Cr2CoAl3 (P4/mmm) | HISS (remark: not the ground state; doubtful: it relaxed to a cell whose proportions differ from the given one's by over 8%) | calculated energy band gap: 0.0 eV